Simulation summary

compound  symmetry  system  theory  result
rhombohedral Hf3S2SeTe3  R3  -  r2SCAN+D3(BJ)  a-axis length 6.614 Å; lattice parameter c 19.30 Å; crystallographic density Dx 7.230 g/cm3; average nearest-neighbor distance 2.665 Å; minimum first-shell distance around Hf 2.540 Å; distance from hafnium to the furthest atom in its first coordination sphere 2.889 Å
orthorhombic In3SbP3As  Amm2  on the lattice of In3GaP3As  HISS+SOC  computed band gap 0.0 eV
tetragonal NaK2AgO2  I4/mmm  -  DFT-PBEsol  static εr 10
Sc2In3YN6  C2/m  -  B1WC  computed band gap 3.0 eV
Be2SnSiP4  I-4  +2% biaxial strain in the (001) plane  DFT-r2SCAN  softest optical mode frequency at q = 0 (negative if unstable) 141.2 cm^-1; average ε∞ 9.328; directionally averaged long-wavelength refractive index 3.054
tetragonal CsNaCdTe2  I-4m2  -  DFT (LDA)  atomic volume 33 Å3/atom
rhombohedral Sc3In3GaN7  R3m  +0.5% biaxial strain in the (0001) plane  PET-OMat-S (machine-learned potential)  E_strain 0.757 meV/atom; mean biaxial stress (tension positive) 2.024 GPa
orthorhombic In4Sb3Se  Pmm2  -  DFT-r2SCAN  softest optical mode frequency at q = 0 (negative if unstable) 19.14 cm^-1